With r2SCAN+rVV10, we obtain for Zn₂SnO₄ (001) [spinel (100)] with a Rh₂S₃ (100) overlayer a W_sep of 1.18 J/m² and a minimum distance across the interface d_min of 2.21 angstrom.
Calculations on Sr₄As₂O (001) contacted by BaAg₅ (0001) with r2SCAN+rVV10 with HSE06 band edges (remark: this method failed a lab check: a barrier's change between two metals on one substrate) yield an electron barrier height of 0.41 eV and a hole barrier height of 1.34 eV.
With r2SCAN+rVV10, we obtain for Sr₂Ta₂O₇ (010) with a NdS (100) overlayer (remark: this method failed a lab check: work of separation) a W_sep of 0.94 J/m².
Calculations on InSb (110) with a ThOS (001) overlayer with r2SCAN+rVV10 yield a W_sep of 0.26 J/m², a minimum distance across the interface d_min of 3.45 angstrom and a dipole-induced potential shift at the interface of 0.31 eV.
With r2SCAN with HSE06 band edges, we obtain for ScGe in contact with Cd₂SeTe (001) (remark: this method failed its lab check) an electron barrier height of -0.14 eV and a hole barrier height of 1.23 eV.
With r2SCAN+rVV10, we obtain for Fm-3m PtSn2(111) on P4mm PbTiO3(210) a minimum distance across the interface d_min of 2.08 angstrom and a dipole-induced potential shift at the interface of 0.49 eV.
Calculations on F-43m BAs(110) on P3221 SiO2(01-11) with r2SCAN+rVV10 yield a W_sep of 0.82 J/m², a minimum distance across the interface d_min of 1.37 angstrom and a dipole-induced potential shift at the interface of -0.04 eV.
Calculations on amorphous SiO₂/largely crystalline HfO₂ with a layer of Ga-Li oxide containing 50% Ga and 50% Li with r2SCAN with HSE06's opening (remark: a learned potential made the glass) yield a computed band gap of the slab of 4.856 eV.
Calculations on ScNiGa₂ in contact with GaN (101̄0) with r2SCAN yield an interface energy of -0.69 J/m².
Calculations on two-layer As₂S₃ (bulk space group 2) with r2SCAN+rVV10 yield a work of separation W_sep of 0.257 J/m², a shear-mode force constant per unit area of 8.8 GPa/nm and an interlayer gap d_gap (nucleus to nucleus) of 2.406 angstrom.
Calculations on InPO₄ (112) with a HoTe (100) overlayer with r2SCAN+rVV10 (remark: this method failed a lab check: work of separation) yield a W_sep of 1.79 J/m².
Calculations on a film of Rh (001) on Al₂O₃ (0001) (corundum type) with r2SCAN+rVV10 (remark: this method failed a lab check: a work of adhesion's change between two substrates) yield a W_sep of 1.41 J/m², a work of adhesion (capped at twice the metal surface energy) of 1.41 J/m² and an equilibrium wetting angle θeq of 123 deg.
Calculations on 1L-ZrSe₂ contacted by Sb (0001) with r2SCAN+rVV10 with HSE06 band edges (remark: this method failed a lab check: a barrier's change between two contacts, against spectra) yield an electron barrier height of 0.212 eV and a hole barrier height of 0.83 eV.
With r2SCAN, we obtain for the a-Al₂O₃–crystalline OsW interface, interfacial oxygen 4.5 nm⁻² (remark: a learned potential made the glass; this method failed its lab check) an eWF of 4.933 eV.
Calculations on interstitial F at the Si/Si₀.₇₅Ge₀.₂₅(001) interface (sheet concentration of 0.83×10¹⁴ atoms/cm²) with r2SCAN (remark: the alloy is an ordered stand-in) yield a segregation energy E_seg from the Si₀.₇₅Ge₀.₂₅ interior of -0.03 eV and a dopant segregation energy (interface minus Si bulk) of -0.02 eV.
With r2SCAN+rVV10 with HSE06 band edges, we obtain for monolayer SnS₂ stacked on monolayer GeH (remark: unreliable, as it has next to no gap) a barrier height for electrons going from the bottom layer to the top layer of -1.776 eV.